Calculated properties

At the GGA-PBEsol level, Ba2Ca7Cd2Sr (No. 107) shows a C33 of 22.67 GPa, a C44 of 14.12 GPa, a Poisson's ratio (Voigt–Reuss–Hill average) of 0.270, a longitudinal acoustic velocity (polycrystalline average) of 3.194 km s⁻¹, an isotropic aggregate V_S of 1.792 km s⁻¹ and an elastic Debye temperature θ_D of 174.3 K.
At the PET-OMAD-S (machine-learned potential) level, ZnCdSn2P3Sb (P1) shows a formation energy from the elements of -0.08 eV/atom.